According to r²SCAN, Zr4GeP2 (Cmcm) has a per-atom electron population of the occupied P(3p) states of 3.7 and a centroid of the occupied P 3p PDOS (EF = 0) of -4.10 eV.
At the HSE06 level, Ba2Ti6O11N2 (Cm) shows a calculated minimum direct band gap of 3.13 eV and a calculated band gap in the presence of spin-orbit coupling of 3.08 eV.
At the r²SCAN level, trigonal Nb₂MgRa₃O₉ (#164) shows a per-atom electron population of the occupied Nb(4d) states of 2.6, a barycentre of the filled part of the Nb 4d band referenced to the valence band edge Ev of -3.08 eV, a per-atom electron population of the occupied O(2p) states of 5.1 and a barycentre of the filled part of the O 2p band referenced to the valence band edge Ev of -1.72 eV.
At the r2SCAN+U level, rhombohedral Mn₃HgO₇ (#148) shows a mean Bader charge on mercury atoms of 1.21 e, a mean Bader charge on manganese atoms of 2.00 e and a mean Bader charge on oxygen atoms of -1.03 e.